According to optB88-vdW//r2SCAN+rVV10, the reaction RuO4 → RuO3* + O* at a full inhibitor layer of butyltrihydroxysilane (bound by Si(nBu)(OH)3 → SiC4H11O3* + ½ H2; 5.6 per nm²) on pristine TiN(100) (lateral cell area: 1.78 nm²) (remark: not checked against measurements; from a constrained structure, not a true saddle) has a ΔE‡ relative to the separated reactants of 3.06 eV, an activation energy from the adsorbed state of 3.69 eV and a ΔE‡ shift of the TS level by the inhibitor (inhibited − uninhibited, best site on each) of 9.13 eV.

According to r2SCAN+rVV10, the reaction [C6H6N]* + SiH3(NSi2H6) → NSi2H6* + [C6H6N]SiH3 at a full inhibitor layer of aniline (bound by aniline → C6H6N* + ½ H2; 5.4 per nm²), less one molecule per cell, on bare Cu(111) (1.48 nm² cell) (remark: not checked against measurements; other bonds change too) has a ΔE$_r$ for non-interacting reactants going to non-interacting products of 0.13 eV.

At the transition-state theory on rev-vdW-DF2//r2SCAN+rVV10 level, the reaction HfCl4 → HfCl3* + Cl* at a full inhibitor layer of butylsilane (bound by SiH3(nBu) → SiC4H11* + ½ H2; 4.7 per nm²) on bare W(110) surface (lateral cell area 1.48 nm², under 10 Pa of gas) (remark: not checked against measurements; from a constrained structure, not a true saddle; other bonds change too; the top may be a constrained point on the way into the layer; with estimated vibrations) shows an Arrhenius activation energy of the reaction from the adsorbed state at 250 °C of 1.55 eV, a log10 of the rate constant from the adsorbed state in s⁻¹ at 250 °C of -3.3, a log10(k$_{rev}$/s⁻¹) at 250 °C of 4.9 and a log10 of the gross forward rate per site in s⁻¹ at 250 °C, not corrected for the reverse reaction of -13.8.

According to ωB97M-V//r2SCAN+rVV10, the reaction O-[C3H9Si]* + SiH2I2 → O-SiH2I* + [C3H9Si]I at a full inhibitor layer of (dimethylamino)trimethylsilane (bound by SiMe3(NMe2) + H* → SiC3H9* + C2H7N; 2.8 per nm²), less one molecule per cell, on a-SiO$_2$ with an OH site density of 4.1 sites/nm² (lateral cell area: 1.45 nm²) (remark: not checked against measurements; one patch of a glass that a learned potential made; the slab has a lower form) has a ΔE‡ relative to the separated reactants of 1.74 eV, an activation energy from the adsorbed state of 2.34 eV, a reaction energy with the products still adsorbed, referenced to the separated reactants of -0.34 eV and a ΔE$_r$ for non-interacting reactants going to non-interacting products of 0.02 eV.

At the HSE06-D3(BJ)//r2SCAN+rVV10 level, the reaction MoO2Cl2 → MoO2Cl* + Cl* at a full inhibitor layer of butanethiol (bound by BuSH + OH* → C4H9S* + H2O; 3.8 per nm²), less one molecule per cell, on monoclinic HfO$_2$($\bar{1}$11) hydroxylated to 2.3 OH/nm² at terminal sites and 2.3 OH/nm² at bridging sites (lateral cell area: 1.31 nm²) (remark: not checked against measurements; in the adsorbed product the ligand only bridges to the surface) shows a reaction energy with the products still adsorbed, referenced to the separated reactants of -1.97 eV.

At the rev-vdW-DF2//r2SCAN+rVV10 level, the reaction [C5H14NSi]* + HfCp2Me2 → Me* + [C5H14NSi]Hf(C5H5)2Me* (HfCp2Me2 = bis(cyclopentadienyl)dimethylhafnium) at a full inhibitor layer of (dimethylamino)trimethylsilane (bound by SiMe3(NMe2) → SiC5H14N* + ½ H2; 1.9 per nm²), less one molecule per cell, on bare Ru(0001) surface (lateral cell area: 1.57 nm²) (remark: not checked against measurements; from a constrained structure, not a true saddle) shows a ΔE‡ relative to the separated reactants of 1.27 eV and an activation energy from the adsorbed state of 2.41 eV.

According to transition-state theory on optB88-vdW//r2SCAN+rVV10, the reaction HfCp2Me2 → C12H15Hf* + H* (by C-H scission; HfCp2Me2 = bis(cyclopentadienyl)dimethylhafnium) on bare Mo(110) (1.12 nm² cell, gas at 10 Pa) (remark: r2SCAN+rVV10 missed its lab check on sticking probabilities; a lower path may exist; other bonds change too; the adsorbed molecule has a nearly broken bond; the saddle may be that of another motion; with estimated vibrations) has a common logarithm of the net per-site reaction rate in s⁻¹ at 150 °C, competition from other reactions ignored of 3.2, a common logarithm of the net per-site reaction rate in s⁻¹ at 250 °C, competition from other reactions ignored of 4.0, a common logarithm of the net per-site reaction rate in s⁻¹ at 350 °C, competition from other reactions ignored of 4.0 and a common logarithm of the net per-site reaction rate in s⁻¹ at 450 °C, competition from other reactions ignored of 3.4.